Computed values

[G0W0@r2SCAN] La2SeS2 (space group No. 62), start: r²SCAN: least direct gap by G0W0 from r2SCAN = 1.80 eV, excess of the least direct gap over the band gap by G0W0 from r2SCAN = 0.00 eV
[G0W0@r2SCAN] RbNa2Zn3As3 (space group No. 193), start: r²SCAN: least direct gap by G0W0 from r2SCAN = 1.20 eV, excess of the least direct gap over the band gap by G0W0 from r2SCAN = 0.00 eV
[G0W0@r2SCAN] CsPF6 (space group R-3m): least direct gap by G0W0 from r2SCAN = 13.05 eV, excess of the least direct gap over the band gap by G0W0 from r2SCAN = 0.00 eV
[G0W0@r2SCAN] BaGa2SnSe6 (space group No. 1): least direct gap by G0W0 from r2SCAN = 2.88 eV, excess of the least direct gap over the band gap by G0W0 from r2SCAN = 0.00 eV; vs lab value: BaGa2SnSe6 (trigonal, R3): band gap = 1.95 eV
[G0W0@r2SCAN] CaMgNiH4 (space group No. 198): least direct gap by G0W0 from r2SCAN = 2.88 eV, excess of the least direct gap over the band gap by G0W0 from r2SCAN = 0.06 eV
[G0W0@r2SCAN] bismuth telluride iodide (space group No. 156), start: r²SCAN: least direct gap by G0W0 from r2SCAN = 1.89 eV, excess of the least direct gap over the band gap by G0W0 from r2SCAN = 0.04 eV; vs lab value: BiTeI (P-3m1): band gap = 0.38 eV
[G0W0@r2SCAN] SrBi2Te4 (space group No. 166), start: r²SCAN: least direct gap by G0W0 from r2SCAN = 1.42 eV, excess of the least direct gap over the band gap by G0W0 from r2SCAN = 0.00 eV
[G0W0@r2SCAN] alpha-osmium tetraphosphide, start: r²SCAN: least direct gap by G0W0 from r2SCAN = 1.45 eV, excess of the least direct gap over the band gap by G0W0 from r2SCAN = 0.33 eV; vs lab value: OsP4 (h, triclinic, P-1): band gap = 0.6 eV (powder, 450 to 500 K, thermal gap, twice the resistivity activation energy, resistivity vs temperature)
[G0W0@r2SCAN] Zr3Ir3BiSb2 (space group P3m1), start: r²SCAN: least direct gap by G0W0 from r2SCAN = 1.58 eV, excess of the least direct gap over the band gap by G0W0 from r2SCAN = 0.00 eV
[G0W0@r2SCAN] potassium tetrathioantimonate (space group No. 217): least direct gap by G0W0 from r2SCAN = 4.51 eV, excess of the least direct gap over the band gap by G0W0 from r2SCAN = 0.22 eV
[G0W0@r2SCAN] WMo3Se4I4 (space group No. 160), start: r²SCAN: least direct gap by G0W0 from r2SCAN = 1.69 eV, excess of the least direct gap over the band gap by G0W0 from r2SCAN = 0.00 eV
[G0W0@r2SCAN] Na(HF)2F·H2O (space group No. 9), start: r²SCAN: least direct gap by G0W0 from r2SCAN = 11.21 eV, excess of the least direct gap over the band gap by G0W0 from r2SCAN = 0.00 eV
[G0W0@r2SCAN] KLiMgSe2 (space group No. 119): least direct gap by G0W0 from r2SCAN = 4.65 eV, excess of the least direct gap over the band gap by G0W0 from r2SCAN = 0.21 eV
[G0W0@r2SCAN] CsZnAuS2 (space group Cmme), start: r²SCAN: least direct gap by G0W0 from r2SCAN = 3.31 eV, excess of the least direct gap over the band gap by G0W0 from r2SCAN = 0.05 eV
[G0W0@r2SCAN] sodium aluminium sulfate (space group No. 12): least direct gap by G0W0 from r2SCAN = 9.94 eV, excess of the least direct gap over the band gap by G0W0 from r2SCAN = 0.23 eV
[G0W0@r2SCAN] PbBi2O4Br2 (space group No. 68), start: r²SCAN: least direct gap by G0W0 from r2SCAN = 2.41 eV, excess of the least direct gap over the band gap by G0W0 from r2SCAN = 0.48 eV